Simulation summary

DFT (r2SCAN) predicts that N_O accompanied by added F near the interface of an a-SiO2 layer on a-InGaZnO4 (model #2) (1.5 Å into the amorphous InGaZnO4 from interface 1) (remark: one site in one model; an unsure charge correction; includes a wider rearrangement of the stack; not checked against measurements) has an E_bind (> 0 if bound) relative to interstitial F 7.0 Å into amorphous InGaZnO4, EF at VBM (a-InGaZnO4) of 1.55 eV.